First-principles data

compound; symmetry; theory; remark; energy of mixing from YScTa2Ir4Sb4 and YScTa2Ir4P4 in the Pm structure [meV/atom]
YScTa2Ir4Sb3P; No. 6; TPSS; doubtful: it includes the strain energy of another functional's geometry; 27.40